gas-phase reaction HfCl4 + Si(NH2)(OSiH3)3 → Hf(NH2)Cl3 + SiCl(OSiH3)3, second reactant: a molecular model of an amino group on oxide; surface modeled: silicon oxynitride by transition-state theory with Eckart tunneling on ωB97M-V//ωB97X-D3(BJ) (remark: not checked against measurements; the pair has a much lower bound form, so the molecule may stay on the site instead; another of the model's groups binds in the highest saddle, which may lie too low; overstated, as the saddle lies below the reactants) → log10 of the high-pressure-limit rate constant (cm³ molecule⁻¹ s⁻¹) at 100 °C -17.9, log10 of the high-pressure-limit rate constant (cm³ molecule⁻¹ s⁻¹) at 200 °C -17.9, log10 of the high-pressure-limit rate constant (cm³ molecule⁻¹ s⁻¹) at 300 °C -17.9, log10 of the high-pressure-limit rate constant (cm³ molecule⁻¹ s⁻¹) at 400 °C -17.8
GaEt3 adsorbed on bare β-Ga2O3(010), non-dissociative adsorption, θ = 0.73 nm⁻² by RPBE-D3//r2SCAN+rVV10 (remark: not checked against measurements; the surface is metastable, as it has a lower form; at best metastable, as a reacted form is lower in r2SCAN+rVV10) → ΔE_ads (negative means binding) -1.48 eV
gaseous SbH2F, name: fluorodihydridoantimony by binary-encounter-Bethe (BEB) theory on Hartree-Fock orbitals with an ωB97M-V threshold (remark: not checked against measurements) → σ_max (total electron-impact ionization) 5.73 Å², electron energy at the ionization cross section maximum 72 eV
gaseous PtI4 by PBE0-D3(BJ) (remark: a species has a lower, rearranged form) → E(S = 1) − E(S = 0) 13.2 kJ/mol